{"compound": "AlH3Cl adsorbed on Ir(111)", "method": "rev-vdW-DF2", "remark": "a bond is so stretched that an adsorbate may be little more than its pieces", "adsorbate net charge from Bader charge analysis [e]": 0.91, "ΔWF on adsorption, 1.03 nm² per adsorbate [eV]": -0.03, "highest adsorbate normal-mode frequency (harmonic approximation) [cm-1]": 2000}
{"compound": "adsorbed Al(CH3)3 on Al3Sc(111) (mixed Al/Sc termination, Cl precoverage 8.6 nm⁻²)", "system": "lateral cell area: 1.16 nm²", "method": "rev-vdW-DF2", "adsorbate net charge from Bader charge analysis [e]": 0.00, "ΔWF on adsorption [eV]": 0.04, "highest adsorbate normal-mode frequency (harmonic approximation) [cm-1]": 3001}
{"compound": "SiPh(OMe)3 adsorbed on TiN(111), with a full layer of O in the places of the next N, and H on one O in three", "system": "coverage 0.62 per nm², intact", "method": "r²SCAN+rVV10", "remark": "an idealized termination", "Q_Bader(adsorbate), net [e]": 0.08, "adsorbate-induced work-function shift, Δφ [eV]": -0.39}
{"compound": "HF on the bare rhenium (0001) surface", "system": "intact molecule, surface coverage 0.95 nm^-2", "method": "r²SCAN+rVV10", "Q_Bader(adsorbate), net [e]": -0.06, "adsorbate-induced work-function shift, Δφ [eV]": -0.02}
{"compound": "hexafluorobutadiene adsorbed on bare InP(110)", "system": "intact molecule, surface coverage 0.68 nm^-2", "method": "r²SCAN+rVV10", "Q_Bader(adsorbate), net [e]": -1.15, "vacuum energy level shift on adsorption [eV]": 0.42}
{"compound": "CCHCC adsorbed on Ru(0001)", "method": "rev-vdW-DF2", "adsorbate net charge from Bader charge analysis [e]": -1.07, "ΔWF on adsorption, 1.02 nm² per adsorbate [eV]": -0.25, "highest adsorbate normal-mode frequency (harmonic approximation) [cm-1]": 3081}
{"compound": "CH3C(O)2N on Cu(111)", "method": "rev-vdW-DF2", "remark": "some starts fell apart, so it may be short-lived", "adsorbate net charge from Bader charge analysis [e]": -1.81, "ΔWF on adsorption, 0.9 nm² per adsorbate [eV]": 0.01, "highest adsorbate normal-mode frequency (harmonic approximation) [cm-1]": 3048}
{"compound": "CO adsorbed on hydroxylated β-Ga2O3(010), with 5.8 terminal OH and 5.8 bridging OH per nm²", "system": "coverage 0.73 per nm², intact", "method": "r²SCAN+rVV10", "Q_Bader(adsorbate), net [e]": 0.01, "vacuum energy level shift on adsorption [eV]": -0.06}
{"compound": "C2H2 on C-precovered Rh(111) (4.0 C/nm²)", "system": "lateral cell area: 1.01 nm²", "method": "rev-vdW-DF2", "adsorbate net charge from Bader charge analysis [e]": -0.22, "ΔWF on adsorption [eV]": -0.41, "highest adsorbate normal-mode frequency (harmonic approximation) [cm-1]": 3044}
{"compound": "TaF5 adsorbed on the amorphous Al2O3 surface carrying 7.2 OH per square nanometre", "system": "intact molecule, surface coverage 0.90 nm^-2", "method": "r²SCAN+rVV10", "remark": "one small patch, and a learned potential made the glass; the surface is metastable, as it has a lower form; a bond of the surface opens", "Q_Bader(adsorbate), net [e]": -0.30, "vacuum energy level shift on adsorption [eV]": 1.12}
{"compound": "hexane adsorbed on α-cristobalite SiO2(101) with 4.9 single silanols per nm²", "system": "intact molecule, surface coverage 0.61 nm^-2", "method": "r²SCAN+rVV10", "Q_Bader(adsorbate), net [e]": 0.01, "vacuum energy level shift on adsorption [eV]": -0.09}
{"compound": "SiN(CH3)2/Mo5Si3(110) (Si-terminated)", "method": "rev-vdW-DF2", "adsorbate net charge from Bader charge analysis [e]": 0.08, "ΔWF on adsorption, 1.01 nm² per adsorbate [eV]": -0.80, "highest adsorbate normal-mode frequency (harmonic approximation) [cm-1]": 3010}